First-principles data

We ran hybrid DFT (HSE06) on monoclinic Mo3Nb2Al [No. 10] and found that its near-Fermi-level density of states (DOS, window half-width ≈ 0.4 eV) is 0.617 states/eV per atom.

We ran r2SCAN+rVV10 on monoclinic PtTiSSe3 [No. 6] (-0.75% biaxial strain in the (100) plane) and found that its calculated energy gap is 0.23 eV.

When rhombohedral ScGa3O6 [No. 148] is calculated with r2SCAN+D3(BJ), the lowest ω_opt(Γ) (< 0 if imaginary) is 74.12 cm⁻¹, the mean electronic dielectric constant ε∞ is 4.197, the n_avg (long-wavelength limit, mean over directions) is 2.049 and the optical birefringence (extraordinary minus ordinary) is -0.030.

When cubic AlNi2Mg [No. 225] is calculated with DFT (r2SCAN), the ρ_calc is 5.581 g/cc, the ⟨dNN⟩ is 2.535 Å, the lattice parameter a is 5.855 Å and the average nearest-neighbor distance at the 8-coordinate Ni site is 2.535 Å.

We ran hybrid DFT (HSE06) on orthorhombic Al2CuZnLi4 [No. 65] and found that its lowest ω_opt(Γ) (< 0 if imaginary) is 15.40 cm⁻¹.

When Hg3S2Te [Imm2] is calculated with PET-OMAD-S (machine-learned potential), the bulk elastic modulus is 50 GPa.

When cubic CuAgSb [No. 216] is calculated with optB88-vdW, the near-Fermi-level density of states (DOS, window half-width ≈ 0.2 eV) is 0.387 states/eV per atom and the mean magnitude of the group velocity on the Fermi surface is 8.806 10⁵ m/s.

We ran DFT (r2SCAN) on orthorhombic AlY2N3 [No. 71] (+2.4% biaxial strain in the (010) plane) and found that its volume per atom is 13.1 A^3/atom.

When trigonal InZn3LaEu [No. 156] is calculated with MACE-MPA-0 (machine-learned potential), the Hill-averaged shear modulus GH is 26.35 GPa, the Hill-averaged Young's modulus is 64.84 GPa, the elastic stiffness c11 is 94.86 GPa, the elastic stiffness c12 is 34.72 GPa, the elastic stiffness c13 is 22.44 GPa and the elastic stiffness c33 is 43.51 GPa.

We ran hybrid DFT (HSE06) on orthorhombic Zr3B4 [No. 71] (remark: without LO-TO splitting) and found that its highest-frequency Γ mode without LO–TO splitting is 717 cm⁻¹.

When GaAlB2N4 [Amm2] (-2.25% biaxial strain in the (001) plane, other dimensions held) is calculated with DFT (r2SCAN) (remark: without LO-TO splitting), the highest-frequency Γ mode without LO–TO splitting is 995 cm⁻¹.

When Sc6AlGaN2 [Fm-3m] is calculated with DFT (PBEsol), the bulk elastic modulus is 118 GPa.

We ran DFT (r2SCAN) on CaTiO3 [R-3] and found that its εs is 18.1. As measured, CaTiO3 (Pnma) has a static permittivity of 160 (ceramic, at 1 kHz).

When monoclinic Bi3SbSSeTe4 [No. 8] is calculated with SevenNet-0+D3(BJ) (machine-learned potential) (remark: doubtful: the cell and its end members may not have kept one structure), the alloy formation enthalpy from the Cm parent compounds Sb4SSeTe4 and Bi4SSeTe4 is 6.623 meV atom⁻¹.

When orthorhombic Al2Ga2N3P [No. 35] (+0.5% biaxial strain in the (001) plane) is calculated with DFT (LDA), the calculated min. direct gap is 0.276 eV.

We ran DFT (PBEsol) on Al6N2P3As [P3m1] and found that its Hill-averaged shear modulus GH is 42.16 GPa, its Hill-averaged Young's modulus is 110.6 GPa, its elastic stiffness c11 is 145.0 GPa, its elastic stiffness c12 is 69.58 GPa, its elastic stiffness c13 is 58.94 GPa and its elastic stiffness c33 is 225.6 GPa.